{"formula": "B4N3P", "sg": "No. 8", "case": "(010) surface plane, 6.5 Å thick layer", "xc": "PBEsol", "mean nearest-neighbour distance [Å]": 1.522, "slab thickness between the outermost nuclei [Å]": 5.962, "smallest interatomic separation [Å]": 1.430}
{"formula": "Fe3Co2", "case": "(0001) film, about 8 Å thick ({111} on the underlying cubic axes), with Ni for the outermost Co", "xc": "PBE", "mean nearest-neighbour distance [Å]": 2.384, "vertical distance between the top and bottom atoms [Å]": 7.044, "substituent–host NN distance in the slab [Å]": 2.303}
{"formula": "ZnBi", "sg": "No. 61", "case": "(001) surface plane, 12.3 Å thick layer", "xc": "LDA", "mean nearest-neighbour distance [Å]": 2.613, "slab thickness between the outermost nuclei [Å]": 10.24, "smallest interatomic separation [Å]": 2.492}
{"formula": "Ni", "case": "(110) surface plane, 14.7 Å thick layer", "xc": "PBEsol", "mean nearest-neighbour distance [Å]": 2.410, "slab thickness between the outermost nuclei [Å]": 13.30, "smallest interatomic separation [Å]": 2.364}
{"formula": "Ga2NAs", "case": "(11-20)-oriented slab, approximately 7 Å thick, indexed in the ordered unit cell, with P on the outermost As sites", "xc": "PBEsol", "mean nearest-neighbour distance [Å]": 2.019, "vertical distance between the top and bottom atoms [Å]": 6.348, "substituent–host NN distance in the slab [Å]": 2.280}
{"formula": "NbMo5", "case": "(100)-oriented slab, parent-cubic {111} orientation, thickness of about 8 Å, with replacement of the outermost molybdenum by rhenium", "xc": "PBE", "mean nearest-neighbour distance [Å]": 2.569, "vertical distance between the top and bottom atoms [Å]": 6.722, "substituent–host NN distance in the slab [Å]": 2.414}
{"formula": "ordered Cd0.5Zn0.5O", "sg": "No. 26", "case": "(010) surface plane, 12.0 Å thick layer", "xc": "PBEsol", "mean nearest-neighbour distance [Å]": 2.002, "slab thickness between the outermost nuclei [Å]": 9.883, "smallest interatomic separation [Å]": 1.940}
{"formula": "ordered NaCl0.2Br0.8", "sg": "No. 139", "case": "(100) surface plane, 4.2 Å thick layer", "xc": "PBE", "mean nearest-neighbour distance [Å]": 2.781, "slab thickness between the outermost nuclei [Å]": 2.525, "smallest interatomic separation [Å]": 2.670}